formula, theory, remark, "adsorption Gibbs free energy ΔG_ads(T, p) at T = 200 °C and p = 10 Pa, harmonic approximation [eV]", "adsorption Gibbs free energy ΔG_ads(T, p) at T = 300 °C and p = 10 Pa, harmonic approximation [eV]", "adsorption Gibbs free energy ΔG_ads(T, p) at T = 400 °C and p = 10 Pa, harmonic approximation [eV]"
ZrCl₃/D0_23-ZrAl₃(110) (Al-terminated), RPBE//rev-vdW-DF2, the same calculation in rev-vdW-DF2 missed its lab check on binding energies, -0.43, -0.16, 0.12
CH₃N(CH₃)CH₂C(CH₃)O on the Al-terminated (101̄1) surface of Ni₂Al₃, rev-vdW-DF2, this method missed its lab check on binding energies, -1.54, -1.21, -0.88
"SiF₂I₂–NiSi(010) adsorption system (nickel/silicon surface termination, Miller indices in the b < a < c setting)", optB88-vdW//rev-vdW-DF2, the same calculation in rev-vdW-DF2 missed its lab check on binding energies, 0.62, 0.88, 1.13
Al(EtCp)(CH3)2 adsorbed on Al/Ru-terminated RuAl(110), r²SCAN+rVV10//rev-vdW-DF2, "the same calculation in rev-vdW-DF2 missed its lab check on binding energies; an adsorbate's ring lies on the surface, and has nearly left its metal; the slab's lower magnetic state isn't used", -1.91, -1.56, -1.21